First-principles data

When a (100) slab of gallium aluminum nitride (GaAlN₂) (Pna2₁) is calculated with r2SCAN+rVV10, the semilocal ionisation energy is 6.21 eV and the semilocal electron affinity is 2.62 eV.

We ran r2SCAN+rVV10 on a (01-12) slab of potassium metaborate (KBO₂) (R-3c) (atoms: as cut) and found that its semilocal ionisation energy is 4.20 eV and its semilocal electron affinity is -0.64 eV.

We ran r2SCAN+rVV10 on a (001) slab of bismuth scandium selenide (BiScSe₃) (Pnma) and found that its semilocal ionisation energy is 5.75 eV and its semilocal electron affinity is 4.41 eV.

We ran r2SCAN+rVV10 on GeSi₇(110) (P-43m) and found that its semilocal ionisation energy is 5.24 eV and its semilocal electron affinity is 4.70 eV.

When the (010) surface of Y2O2(O2) (C2/m) is calculated with r2SCAN, the semilocal ionisation energy is 4.81 eV and the semilocal electron affinity is 0.44 eV.

When a (110) slab of copper cadmium gallium sulfide (CuCdGaS₃) (P-4) (against: water) is calculated with r2SCAN+rVV10, the semilocal ionisation energy is 5.38 eV and the semilocal electron affinity is 4.44 eV.

We ran r2SCAN+rVV10 on a (010) slab of bismuth scandium oxide (BiScO₄) (Cmmm) (against: Si) and found that its semilocal ionisation energy is 7.77 eV and its semilocal electron affinity is 7.02 eV.

When LiGeSbSe₃(010) (Pmn2₁) is calculated with r2SCAN+rVV10, the semilocal ionisation energy is 4.34 eV and the semilocal electron affinity is 4.17 eV.